DFT results

Al2NP (Pmc21) by SevenNet-l3i5+D3(BJ) (machine-learned potential) => VRH shear modulus G 41.99 GPa, E_Hill 112.2 GPa, νH 0.336, hardness (Vickers, empirical estimate) 6.340 GPa, longitudinal wave speed cL in a polycrystal 7.674 km/s, speed of sound (shear waves, polycrystal) 3.812 km/s
rock-salt SnSe (Fm-3m) by PET-OMAD-S (machine-learned potential) => VRH shear modulus G 22.42 GPa, E_Hill 59.40 GPa, c11 136.4 GPa, c12 16.61 GPa, c44 9.94 GPa, νH 0.325 [experiment: SnSe (α, Pnma): shear modulus 16 GPa, Young's modulus 39 GPa, Poisson's ratio 0.22]
SrCa₂O₃ (P3̄m1, No. 164) by rigid-ion Morse (force field) => VRH shear modulus G 56.26 GPa, E_Hill 142.8 GPa, c11 172.4 GPa, c12 58.18 GPa, c13 76.84 GPa, c33 157.6 GPa
SrPdCu2 (R-3m) by MACE-MPA-0 (machine-learned potential) => VRH shear modulus G 20.75 GPa, E_Hill 55.30 GPa, c11 120.8 GPa, c12 64.97 GPa, c13 16.97 GPa, c33 82.69 GPa